{"formula": "ZnSc2SeS3", "sg": "Cm", "xc": "DFT-r2SCAN", "min. optical phonon freq. at Γ (imag. as negative) [cm-1]": 79.41, "mean electronic dielectric constant ε∞": 5.144, "directionally averaged long-wavelength refractive index": 2.268}